- aqueous-phase [Zr(C2O4)(H2O)6]2+, dodecahedral, singlet, ligand bound by 2 carboxyl O; ligand, in any protonation state: oxalate: B3LYP-D4/C-PCM with no outer waters shortest Zr–O(carboxyl) bond length 2.107 Å, longest bond distance between Zr and a carboxyl O of the ligand 2.139 Å, shortest Zr–Ow bond distance 2.223 Å, longest Zr–O(aqua) distance 2.294 Å
- aqueous [Zr(C2O4)(OH)2(H2O)3], pentagonal bipyramidal, singlet, ligand bound by 2 carboxyl O; ligand, in any protonation state: oxalate: B3LYP-D4/C-PCM with no outer waters shortest Zr–O(carboxyl) bond length 2.192 Å, longest bond distance between Zr and a carboxyl O of the ligand 2.197 Å, smallest Zr–O bond length to a hydroxido ligand 1.979 Å, Zr–OH bond length (max) 2.023 Å, shortest Zr–Ow bond distance 2.303 Å, longest Zr–O(aqua) distance 2.343 Å